Computed values

SrAuCuGe2 in I-4m2, (100) surface, 6.5 Å film
functional: HSE06
density of states within about 0.2 eV of the Fermi level: 0.356 states/eV per atom

HfPd2In(110) surface in P4/mmm, no. 123, film thickness 9.5 Å
functional: BEEF-vdW
density of states within about 0.2 eV of the Fermi level: 0.581 states/eV per atom

AgCrTe2(11-20) surface in R-3m, no. 166, film thickness 7.9 Å
functional: PBEsol
remark: doubtful
density of states within about 0.2 eV of the Fermi level: 0.149 states/eV per atom

Rh4Ni(101) surface in I4/mmm, no. 139, film thickness 7.9 Å
functional: HSE06
density of states within about 0.2 eV of the Fermi level: 1.068 states/eV per atom

PtAuAgZn in P4mm, (110) surface, 8.1 Å film
functional: r2SCAN+SOC
remark: doubtful
density of states within about 0.2 eV of the Fermi level: 0.360 states/eV per atom

YCu3P2(001) surface in C2/m, no. 12, film thickness 19.0 Å
functional: PBEsol
density of states within about 0.2 eV of the Fermi level: 0.269 states/eV per atom

Ca2Pd2Ga(100) surface in C2/c, no. 15, film thickness 9.5 Å
functional: rev-vdW-DF2
density of states within about 0.2 eV of the Fermi level: 0.492 states/eV per atom

BaIrGe in P4/nmm, (100) surface, 4.2 Å film
functional: LDA
remark: doubtful
density of states within about 0.2 eV of the Fermi level: 0.893 states/eV per atom

Zr4RhGa(100) surface in I422, no. 97, film thickness 6.6 Å
functional: r2SCAN+D3(BJ)+SOC
density of states within about 0.2 eV of the Fermi level: 0.817 states/eV per atom

Sc6ZnAl5(010) surface in Cmmm, no. 65, film thickness 14.2 Å
functional: r2SCAN
density of states within about 0.2 eV of the Fermi level: 0.509 states/eV per atom

Ti4TaRu3Al2(110) surface in P4mm, no. 99, film thickness 4.3 Å
functional: HSE06
density of states within about 0.2 eV of the Fermi level: 0.542 states/eV per atom

ZrSnSe4 in C2/m, no. 12, 2D form, 1L
functional: r2SCAN+D3(BJ)
density of states within about 0.2 eV of the Fermi level: 0.141 states/eV per atom